DFT results

| Crystal | Space group | System | Theory | Remark | Result |
|---|---|---|---|---|---|
| aluminium (Al) | Fm-3m, cubic | free-standing (110) slab, 1.83 nm thick,, 13 atomic layers thick, [001] transport direction, T = 300 K | PBEsol on rescaled r2SCAN geometries | not checked against measurements | G_ball/W 30.3 G₀/nm; ballistic Landauer conductance per cross-sectional area G/A 1.27 ×10¹⁵ S/m²; ballistic conductance per area normalized to the bulk value 0.821; σ/σ_bulk in the constant relaxation time approximation with τ = τ_bulk 0.750 |
| removal of NH2 from gaseous SnCl2(NH2) to leave SnCl2 | - | - | B2GP-PLYP-D3(BJ)//ωB97X-D3(BJ) | not checked against measurements | 0 K bond dissociation energy 1.18 eV |
| Br/Ru(0001) with 4.0 Br atoms nm⁻² adsorbed on the originally clean surface | - | reaction 1/2 Br2(g) → Br(surface), 0.76 nm² slab cell | rev-vdW-DF2//r2SCAN+rVV10 | r2SCAN+rVV10 missed its lab check | mean reaction energy between zero coverage and this coverage -2.48 eV; coverage-averaged reaction energy, 1.3 nm⁻² → this coverage -2.49 eV |
| copper (Cu) | - | titanium–vacancy pair (V_{Cu}–Ti_{Cu}), lowest-energy structure on the migration pathway | r2SCAN | a rival form or path lies close; the same calculation in PBEsol missed its lab check | defect relaxation volume 0.5 Å³ |
| the gas-phase dissociation BCl3 → BCl2 + Cl | - | - | r2SCAN-D4//ωB97X-D3(BJ) | not checked against measurements | 0 K bond dissociation energy 4.94 eV |
| bixbyite yttrium sesquioxide | - | oxygen–hydrogen complex (O_{i}–H_{i}), charge state -1 | r2SCAN | - | Bader charge of one Y atom 2.8 Å from the defect center 2.23 e; mean QTAIM charge q(O) of 2 atoms 2.9 Å from the centre of the defect -1.44 e; Bader charge of one O atom 3.2 Å from the defect center -1.45 e; mean QTAIM charge q(O) of 2 atoms 3.5 Å from the centre of the defect -1.47 e; Bader charge of one O atom 3.6 Å from the defect center -1.47 e; Bader charge of one Y atom 3.8 Å from the defect center 2.21 e |
| alpha-quartz silicon(IV) oxide | P3_221, trigonal | copper–boron complex (Cu_{i}–B_{Si}), charge 0, C1 symmetry, local vibrational mode: the highest of 4, mostly of atoms other than the defect's B, in a phonon gap | RPBE at r2SCAN's lattice | its lab check passed, but had no case like this | harmonic vibrational wavenumber 984 cm^-1 |
| Mg in place of one Si atom 5.1 Å below the Si-terminated PtSi(011) surface | - | axes b < a < c | r2SCAN+rVV10 on rescaled rev-vdW-DF2 geometries | the same calculation in rev-vdW-DF2 missed its lab check on pure metals | substitution energy E_sub (Mg on the Si site, elemental solid reference states) -0.54 eV |
| scandium-doped AlN, rocksalt phase, doping level 25% of cation sites | - | cell and ions relaxed to zero stress, single Al36Sc12N48 SQS cell | r2SCAN+rVV10 | - | unit-cell volume per cation site 18.12 Å³ |
| TiN(100) (bare) versus OH-terminated a-SiO2 at 4.1 per nm² | - | initial uptake of (2,4-dimethylpentadienyl)(ethylcyclopentadienyl)ruthenium after the inhibitor bis(dimethylamino)dimethylsilane (100 Pa; a layer with a one-molecule gap in each cell wherever it stays), gas-phase precursor at a pressure of 10 Pa | transition-state theory on rev-vdW-DF2//r2SCAN+rVV10 (no better than guessing on published processes) | this method missed its lab check on sticking probabilities; first steps on ideal surfaces, not a film's selectivity; one patch of a glass that a learned potential made; the limits are for a further step that takes 1 s or no time; the slab has a lower form; this approach missed its lab check on selectivity; uptake on SiO2 is rough; uptake on TiN(100) is rough | lower limit of log10(uptake rate on TiN(100) / uptake rate on SiO2) at 150 °C 3.3; lower limit of log10(uptake rate on TiN(100) / uptake rate on SiO2) at 250 °C 0.0; upper limit of the base-10 logarithm of the uptake rate on TiN(100) relative to SiO2 at 150 °C 6.6; upper limit of the base-10 logarithm of the uptake rate on TiN(100) relative to SiO2 at 250 °C 4.1 |
| one K adatom on free-standing monolayer 1H-MoS2 with a 21.8° pentagon/heptagon tilt grain boundary (Mo-Mo bonded) | - | - | HSE06+rVV10 on r2SCAN+rVV10 geometries | not checked against measurements | through-sheet diffusion barrier from where the atom lands 7.46 eV |
| zinc monoxide (ZnO) | - | rhodium-for-zinc substitution, net spin moment: 1 μB for charge +2, 2 μB for charge +1 | HISS + one-dimensional multiphonon theory with HSE06 coupling | other routes probably dominate; such values missed their lab check badly, and real capture can be far faster | electron capture cross section by direct multiphonon emission at 300 K for the defect in charge state +2 3.5e-18 cm² |
| B-diniobium pentoxide | - | arsenic in an interstitial position | DD-RSH-CAM | a lower state may be missing; this method missed its lab check | most positive thermodynamically stable charge state 5 e; lower end of the stable charge-state range -1 e |
| adatom of hydrogen on the IrSi(011) surface terminated by silicon atoms | - | axes b < a < c, the most weakly bound atom of an adsorbed layer of 10.2 H atoms/nm² (8 per cell), with the others left on the surface, most stable site | rev-vdW-DF2 | - | maximum displacement d_max of any host atom in response to all H in the supercell 0.33 Å; host-lattice strain energy per cell due to all H atoms 0.75 eV |
| CH3C(CH2)OH* → CH2C(CH2)OH* + H* on Ni(111) | - | - | r2SCAN+rVV10//rev-vdW-DF2 | the same calculation in rev-vdW-DF2 missed its lab check | forward activation barrier from the adsorbed reactant 0.73 eV; energy of the activated complex relative to the reactant in the gas phase -0.56 eV |
| gas-phase ion-pair formation e⁻ + ZnCl(OEt) → Zn(OEt)⁺ + Cl⁻ + e⁻ | - | - | PBE0-D3(BJ)//ωB97X-D3(BJ) | not checked against measurements | reaction threshold energy from thermochemistry at 0 K 9.06 eV |